{"compound": "ordered Cd0.2Zn0.8O", "space_group": "I4/mmm, tetragonal", "system": "+2% equibiaxial strain in (001)", "method": "HSE06+BSE", "BSE refractive index at 589 nm": 2.372}
{"compound": "BaSrSc4O8", "space_group": "P1", "method": "HSE06+BSE", "BSE refractive index at 589 nm": 1.940}
{"compound": "Mg2SrO3", "space_group": "Immm, orthorhombic", "system": "with the lattice vectors of BaMg2O3", "method": "HSE06+BSE", "BSE refractive index at 589 nm": 1.968}
{"compound": "A-type yttrium oxide", "space_group": "P-3m1, trigonal", "system": "uniaxial strain ∥ [11-20]: -3%, transverse dimensions constant", "method": "HSE06+BSE", "BSE refractive index at 589 nm": 2.164, "measured": "unstrained Y2O3 (7-coordinated Y): refractive index = 1.97 (at 589 nm, mean over crystal directions if anisotropic)"}
{"compound": "HfGeN2O", "space_group": "Cc, monoclinic", "system": "-1.5% equibiaxial strain in (001)", "method": "G0W0+BSE", "BSE refractive index at 589 nm": 2.166}
{"compound": "CaZrO3", "space_group": "R-3c", "method": "HSE06+BSE", "BSE refractive index at 589 nm": 2.164, "measured": "CaZrO3 (orthorhombic perovskite, Pnma): refractive index = 2.05 (at 589 nm, least principal value)"}
{"compound": "CH4N2Se", "space_group": "Pmc21, orthorhombic", "system": "with the lattice vectors of CH4N2S", "method": "HSE06+BSE", "BSE refractive index at 589 nm": 2.103}
{"compound": "NiAs-type magnesium telluride", "space_group": "P63/mmc, hexagonal", "method": "HSE06+BSE", "BSE refractive index at 589 nm": 3.394}
{"compound": "Mg3BeS4", "space_group": "P-43m, cubic", "method": "HSE06+BSE", "BSE refractive index at 589 nm": 2.272}
{"compound": "GeHfO3", "space_group": "Pm-3m, cubic", "system": "P = 12 GPa", "method": "HSE06+BSE", "BSE refractive index at 589 nm": 2.953}
{"compound": "YSCl", "space_group": "Pmmn, orthorhombic", "method": "HSE06+BSE", "BSE refractive index at 589 nm": 2.266}
{"compound": "zinc sulfide", "space_group": "P3m1, trigonal", "method": "G0W0+BSE", "BSE refractive index at 589 nm": 2.544, "measured": "ZnS (cubic, F-43m): refractive index = 2.4 (at 632 nm, 298 K)"}
{"compound": "paraelectric lithium tantalate", "system": "shear strain of +2.25% between the [0001] and [1-100] directions", "method": "G0W0+BSE", "BSE refractive index at 589 nm": 2.397, "measured": "unstrained LiTaO3 (R3c): refractive index = 2.175 (single crystal, at 589 nm)"}
{"compound": "PbGe2Cl6", "space_group": "C2/m, monoclinic", "system": "uniaxial strain ε = -3% along [100]", "method": "HSE06+BSE", "BSE refractive index at 589 nm": 2.205}
{"compound": "anticotunnite lithium oxide", "system": "(100) biaxial strain, ε∥ = +3%, ε⊥ = 0", "method": "HSE06+BSE", "BSE refractive index at 589 nm": 1.880, "measured": "unstrained Li2O (antifluorite (C1), Fm-3m): refractive index = 1.644 (at 589 nm)"}
{"compound": "tetragonal hafnium oxide", "system": "uniaxial strain ε = +0.8% along [110]", "method": "HSE06+BSE", "BSE refractive index at 589 nm": 2.297, "measured": "unstrained HfO2 (phase not stated): refractive index = 1.95 (infrared)"}
{"compound": "InAlO3", "space_group": "R3c", "system": "-3% biaxial strain in the (10-10) plane", "method": "G0W0+BSE", "BSE refractive index at 589 nm": 1.942}
{"compound": "double perovskite YBa2SbO6", "system": "shear strain of +6.75% between the [110] and [001] directions", "method": "HSE06+BSE", "BSE refractive index at 589 nm": 2.079}
{"compound": "paraelectric barium aluminate", "system": "-1.2% equibiaxial strain in (0001)", "method": "HSE06+BSE", "BSE refractive index at 589 nm": 1.796, "measured": "unstrained BaAl2O4 (P63): refractive index = 1.683 (at 589 nm)"}
{"compound": "strontium zirconate", "space_group": "Cmcm, orthorhombic", "system": "shear strain of +1.8% between the [100] and [001] directions", "method": "HSE06+BSE", "BSE refractive index at 589 nm": 2.166}
{"compound": "AlGa2N3", "space_group": "C2221, orthorhombic", "method": "HSE06+BSE", "BSE refractive index at 589 nm": 2.322}
{"compound": "1:2 ordered perovskite barium magnesium tantalate", "system": "P = 6 GPa", "method": "HSE06+BSE", "BSE refractive index at 589 nm": 2.196}
{"compound": "Ca2H3Br", "space_group": "P-3m1", "system": "+0.8% uniaxial strain along [0001]", "method": "HSE06+BSE", "BSE refractive index at 589 nm": 2.407}
{"compound": "K2NiF4-type calcium orthogermanate", "method": "HSE06+BSE", "BSE refractive index at 589 nm": 1.951}